Calculated properties

compound	symmetry	theory	result
NbCo4Pt	F-43m	LDA	N(E) within ~0.2 eV of EF 1.674 states/eV per atom; spin polarisation in the vicinity of the Fermi level -61.01 %; GH 119.5 GPa; E_Hill 312.7 GPa; C11 431.3 GPa; C12 192.3 GPa
Sr4Rh3P	Pmm2	r²SCAN	N(E) within ~0.2 eV of EF 0.619 states/eV per atom; GH 19.49 GPa; E_Hill 51.33 GPa; Poisson's ratio νH in the Hill approximation 0.317; longitudinal wave speed cL in a polycrystal 3.702 km s⁻¹; polycrystalline transverse sound velocity 1.915 km s⁻¹
La2RuAlO6	R-3	PBEsol	N(E) within ~0.2 eV of EF 0.453 states/eV per atom; spin polarisation in the vicinity of the Fermi level -84.94 %; maximum local spin moment 0.703 μ_B
Mn2C	P6_3/mmc	HISS	N(E) within ~0.2 eV of EF 0.334 states/eV per atom; GH 238.0 GPa; E_Hill 582.2 GPa; C11 641.4 GPa; C12 217.9 GPa; C13 155.1 GPa